crystal; space group; case; functional; remark; electron affinity [eV]; experiment
Cd4ZnSe5 (11-20) surface; R3m; 8.5 Å film; optPBE-vdW; -; 4.50; -
Zn3Sb2; P-1; (100) surface, 12.7 Å film; WC; -; 3.88; -
Y2Zr2O7 (010) surface; C2/m; 9.4 Å film; r2SCAN+D3(BJ)-ATM; -; 1.78; -
MgCd3STe3 (11-20) surface; P3m1; 8.9 Å film; N12-SX; -; 3.14; -
TiSnPt2Se8; Cm; atomically thin sheet, 3 layers; r²SCAN; doubtful: the reference from which the result counts may be unsound; 4.92; -
SrCdAsI; R-3m; atomically thin sheet, 1 layer; r2SCAN+D3(BJ); -; 4.65; -
BeH2 (110) surface; I-42d; 8.3 Å film; mTASK; -; 0.48; -
MgO (11-20) surface; P63mc; 8.1 Å film; BLYP; -; 2.38; MgO (rocksalt, Fm-3m): electron affinity 0.85 eV (300 K)